DFT results

Task: estimate the DFT-r2SCAN result for SrHfNiAs₂ (I-4m2).
Answer: E_form -0.99 eV/atom

Task: estimate the AM05 result for Tl₂Ag₂SeTe (P-6m2).
Answer: E_form -0.15 eV/atom

Q: What does DFT-r2SCAN give for Li₂ZnSi (F-43m)?
A: The E_form is -0.31 eV/atom.

Q: What does PET-MAD-S 1.6 (machine-learned potential) give for ZrNbGa₄ (F-43m)?
A: The E_form is -0.38 eV/atom.

Q: What does DFT (LDA) give for PbB₂ZrS₃O₃ (P1) (remark: doubtful: it includes the strain energy of another functional's geometry)?
A: The E_form is -1.79 eV/atom.

Q: What does DFT-r2SCAN give for BeZn₂PbTe₄ (P-42m)?
A: The E_form is -0.33 eV/atom.

Task: estimate the DFT-r2SCAN result for SrPdMg (P-6m2).
Answer: E_form -0.43 eV/atom

Q: What does DFT-r2SCAN give for CoBiSe (Pmn2₁)?
A: The E_form is -0.15 eV/atom.

Q: What does DFT-r2SCAN give for CaPt2P4 (I4/mmm)?
A: The E_form is -0.63 eV/atom.

Task: estimate the SevenNet-0+D3(BJ) (machine-learned potential) result for ScGaO₃ (C2/m).
Answer: E_form -2.56 eV/atom

Q: What does DFT-PBEsol give for W₂Cu (P-3m1)?
A: The E_form is 0.32 eV/atom.

Q: What does DFT-PBEsol give for CdSnSe₂ (P4/mmm)?
A: The E_form is -0.45 eV/atom.

Task: estimate the RPA@r2SCAN result for YCuP (P-6m2) (remark: doubtful: it includes the strain energy of another functional's geometry).
Answer: E_form -1.10 eV/atom

Task: estimate the MACE-MPA-0 (machine-learned potential) result for MgZr₃N (Pm-3m).
Answer: E_form -0.75 eV/atom

Task: estimate the DFT-HSE06 result for TiAg₃S₄ (P-43m) (remark: doubtful: it includes the strain energy of another functional's geometry).
Answer: E_form -0.55 eV/atom

Q: What does mBEEF give for B₅N₃As₂ (Imm2)?
A: The E_form is -0.26 eV/atom.

Q: What does AM05 give for Ba₂SrPbTe₄ (P2/m) (remark: doubtful: it includes the strain energy of another functional's geometry)?
A: The E_form is -1.37 eV/atom.

Task: estimate the rVV10 result for Ti2MoS5Se (Cm).
Answer: E_form -1.09 eV/atom

Q: What does DFT-HSE06 give for CaCuZnAl (R3m)?
A: The E_form is -0.24 eV/atom.

Q: What does r2SCAN+rVV10 give for PbMgCd2TeSSe2 (P1) (remark: doubtful: it includes the strain energy of another functional's geometry)?
A: The E_form is -0.77 eV/atom.

Q: What does DFT-HSE06 give for LaZn₂Ga₃ (P6/mmm)?
A: The E_form is -0.37 eV/atom.

Q: What does r2SCAN+D4 give for SrZn₂Cl₄F₂ (C2/m)?
A: The E_form is -2.24 eV/atom.

Q: What does DFT (LDA) give for YSeF (P4/nmm)?
A: The E_form is -3.07 eV/atom.

Task: estimate the r2SCAN+SOC result for HfZrAg₂Cu₂Al₂ (P-4m2).
Answer: E_form -0.21 eV/atom

Q: What does PET-OMat-S (machine-learned potential) give for BaTiP2 (R-3m)?
A: The E_form is -0.90 eV/atom.

Task: estimate the DFT-r2SCAN result for In₂BNAs₂ (P3m1).
Answer: E_form -0.02 eV/atom

Task: estimate the DFT (LDA) result for Ba₂Sb (Fm-3m).
Answer: E_form -0.88 eV/atom

Task: estimate the vdW-DF-cx result for Al₂SSe₂ (C2/m) (remark: doubtful: it includes the strain energy of another functional's geometry).
Answer: E_form -0.97 eV/atom

Task: estimate the TM result for ZnY₃N (Pm-3m).
Answer: E_form -0.85 eV/atom

Q: What does DFT-r2SCAN give for Y₄AgZn (P4/mmm)?
A: The E_form is -0.22 eV/atom.

Task: estimate the DFT-PBEsol result for RuCu₃Ni₂ (P3m1).
Answer: E_form 0.16 eV/atom

Q: What does DFT-PBEsol give for TaAl₂W₃ (P4/mmm)?
A: The E_form is 0.09 eV/atom.